Computed values

Formula; Space group; Case; Method; Remark; Surface energy σ [J m⁻²]
(11-20)-oriented GaCuSr2 surface; R3m, rhombohedral; d_slab = 4.3 Å; HSE06 hybrid DFT; doubtful: it includes the strain energy of another functional's geometry; 0.60